Computed values

crystal; space group; system; functional; surface energy γ [J m-2]
Na₄UO₅; I4/m, No. 87; (110) facet; r²SCAN+rVV10; 0.59
CaGdPt4; F-43m; (100) surface; DFT-r2SCAN; 1.39
MnCo₃Si₄; R3, No. 146; (213̄1) facet; DFT-r2SCAN; 2.18
C14 Ta₂Ni₃Si; -; (0001) facet; DFT-r2SCAN; 2.60
ThRu₂Ge₂; I4/mmm, No. 139; (103) facet; r²SCAN+rVV10; 1.81
chalcopyrite AgGaSe2; I-42d; (102) surface; r²SCAN+rVV10; 0.51
LaF₃; P6₃/mmc, No. 194; (101̄0) facet; DFT-r2SCAN; 0.62
ordered Zr₀.₅Ti₂.₅N₂; C2/m, No. 12; (100) facet; DFT-r2SCAN; 1.67